Computed values

hafnium cobalt germanide Hf6CoGe2 (P-62m) by DFT (r2SCAN) => E_f -0.5 eV/atom